First-principles data

crystal, space group, case, functional, remark, IP [eV]
monoclinic Rb₂HOBr, "P2₁/m, No. 11", "(010) surface, thickness t = 11.0 Å", HISS, -, 6.13
hexagonal WN₂, "P6₄22, No. 181", "(101̄1) surface, thickness t = 7.9 Å", HISS, -, 6.43
trigonal Mg₂CoBr₆, "P3̄1m, No. 162", "atomically thin sheet, 1 layer thick", BEEF-vdW, -, 6.67
tetragonal Ba₄SbTe₂Br, "I4/mmm, No. 139", "(100) surface, thickness t = 6.9 Å", r²SCAN, -, 3.44
tetragonal NbN, "I4₁md, No. 109", "(110) surface, thickness t = 6.1 Å", LAK, -, 3.01
orthorhombic TlGaO₂, "Ima2, No. 46", "(010) surface, thickness t = 8.0 Å", HISS, -, 5.13
monoclinic MgCdTe₂, "Cm, No. 8", "(010) surface, thickness t = 6.9 Å", r²SCAN, -, 5.75
CuS2C2O6F6, P-1, "sheet, 1 layer", r2SCAN+D4, -, 6.89
monoclinic Ca₃Sc₂HfAs₆, "C2/m, No. 12", "(010) surface, thickness t = 11.8 Å", HISS, doubtful: this k-mesh is coarse for a metal, 4.45
NbS₂Br₂, -, atomically thin sheet, MS0, -, 5.88
triclinic HgTeCl, "P1̄, No. 2", "atomically thin sheet, 4L", LDA, -, 5.53
MgHg3SeTe3, R3m, "(11-20) surface, 4.5 Å film", r2SCAN+D4, -, 5.50
rhombohedral LiN₃, "R3̄m, No. 166", "(112̄0) surface, thickness t = 9.7 Å", TM, -, 5.87
ZrSSe, -, sheet, PBEsol, doubtful, 5.76
orthorhombic TlCNS, "Pbcm, No. 57", "(010) surface, thickness t = 6.7 Å", r²SCAN, -, 6.11
monoclinic RbSnCl₃, "P2₁/m, No. 11", "(100) surface, thickness t = 10.9 Å", rSCAN, -, 6.24
monoclinic AgBO₂, "C2/c, No. 15", "(001) surface, thickness t = 7.6 Å", PBEsol, -, 6.34
hexagonal NiO₂, "P6₃mc, No. 186", "atomically thin sheet, 1 layer thick", optPBE-vdW, -, 8.52
hexagonal NpI₃, "P6₃/m, No. 176", "(0001) surface, thickness t = 6.8 Å", r²SCAN, not the ground state, 5.78
rhombohedral BaHfP₂, "R3̄m, No. 166", "(112̄0) surface, thickness t = 7.8 Å", r²SCAN, -, 3.42
rhombohedral Cs₂Rb₂HgBi₂, "R3̄m, No. 166", "(112̄0) surface, thickness t = 15.9 Å", MS0, -, 2.72
orthorhombic In₄AlP₂Sb₃, "Imm2, No. 44", "(010) surface, thickness t = 6.6 Å", r²SCAN, -, 4.68
cubic Rb₂ReBr₆, "Fm3̄m, No. 225", "(111) surface, thickness t = 12.1 Å", revTPSS, not the ground state, 5.47
tetragonal Pb₄SnSSe₄, "I4/m, No. 87", "(100) surface, thickness t = 19.1 Å", LDA, -, 4.79